DFT results

amorphous InGaZnO4 of low density (5.24 g/cm³), Zn atom (bonded to 5 O; 3.82 Å from the defect) at an O vacancy holding one H (charge -1; as H on metal; the missing O was bonded to 2 In and 1 Ga; nearest metals In at 1.6 Å, In at 2.0 Å, In at 2.9 Å, In at 3.5 Å and Ga at 3.5 Å) by r2SCAN (remark: not checked against measurements; a learned potential made the glass; metals trap two of the electrons, and in HSE06 such forms are almost never as stable as charge +1; without the cell's charged background, about 0.2 eV higher per unit of positive charge; with the core hole its sign may differ) -> Zn 1s binding energy shift in the initial-state approximation, relative to the Zn mean in the pristine film 0.13 eV, ΔEB(Zn 1s, initial state) with respect to the same site in the defect-free cell 0.12 eV